DFT results

AgTl4MnF9 in Pmc2_1
functional: PBE+U
a-axis length: 7.904 angstrom
lattice constant b: 10.90 angstrom
lattice parameter c: 6.703 angstrom

WSi3O8 in C2/m
functional: PBE
remark: doubtful
Voigt–Reuss–Hill shear modulus: 166.5 GPa
VRH Young's modulus: 412.5 GPa
VRH Poisson's ratio: 0.239
polycrystalline longitudinal sound velocity: 8.892 km/s
polycrystalline shear wave velocity: 5.208 km/s
θ_D from elastic constants: 828.7 K

Sr2InTaO6 in C2/m
functional: SevenNet-0+D3(BJ) (machine-learned potential)
E − E(P4/mmm): -91.22 meV atom⁻¹

TiSiC2 in P63mc, on the lattice of HfSiC2
functional: PBEsol
average nearest-neighbour interatomic distance: 2.003 angstrom
⟨d⟩ from the Ti site to its 4 NNs: 2.083 angstrom

Al2B3N5 in C2, -1.5% (001) biaxial strain
functional: PBEsol
largest Al–ligand distance in the first coordination shell: 1.862 angstrom
lattice strain perpendicular to the (001) planes: 0.916 %

InAl2As2Sb in P3m1
functional: r2SCAN
Voigt–Reuss–Hill shear modulus: 33.43 GPa
VRH Young's modulus: 84.65 GPa
C11: 108.4 GPa
C12: 36.40 GPa
C13: 31.96 GPa

FeNi2 in Cmcm
functional: MACE-MPA-0 (machine-learned potential)
bulk modulus B_0: 193 GPa

Au2Pb in Fd-3m, +1.2% (110) biaxial strain
functional: WC
calculated band gap: 0.00 eV
experimental value: unstrained Au2Pb (Fd-3m): band gap 0 eV (a metal, no gap)

Bi2Sb2SeS3Te2, two-dimensional crystal
functional: HSE06
remark: doubtful
electron affinity χ: 4.69 eV

InGaAlP3 in P3m1
functional: PBE
harmonic average of the effective mass of holes over crystal directions: 0.299 m_0

TaWMo2N2 in P2_1/m, +3% [100] uniaxial strain
functional: rev-vdW-DF2
calculated band gap: 0.00 eV

Sr2LaNbO6 in P4/mmm
functional: r2SCAN
crystal density: 5.181 g/cm3
average nearest-neighbour interatomic distance: 2.257 angstrom
a-axis length: 4.325 angstrom
lattice parameter c: 8.622 angstrom
⟨d⟩ from the La site to its 6 NNs: 2.249 angstrom

TaSbO5 in P2/m
functional: MACE-MPA-0 (machine-learned potential)
atomic volume: 14.2 Å^3/atom

hexagonal perovskite cesium magnesium chloride
functional: LDA
harmonic average of the effective mass of holes over crystal directions: 1.513 m_0

ScN in Fm-3m, at 16 GPa
functional: PBEsol
mean density of states in a window of roughly ±0.2 eV centred on E_F: 0.035 states/eV per atom

Hf6C5N in C2/m
functional: PET-OMat-S (machine-learned potential)
lowest optical phonon frequency at Γ (imaginary shown as negative): 121.3 cm-1